Simulation summary

With r²SCAN, we obtain for hexagonal intermetallic MgBi (space group P-6m2) (-1% (0001) biaxial strain) (remark: doubtful: it relaxed to a cell whose proportions differ from the given one's by over 8%) a DOS near E_F (about ±0.2 eV) of 0.567 states/eV per atom, an average v_F of 8.777 10⁵ m/s, a total energy per atom referenced to zero strain of 0.313 meV per atom and a ⟨σ_∥⟩ (tension positive) of -0.190 GPa.